DFT results

## trigonal Rb₂PtC₂ [P-3m1, #164], on the lattice of K2PtC2
TPSS results
CBM effective mass: 0.32 mₑ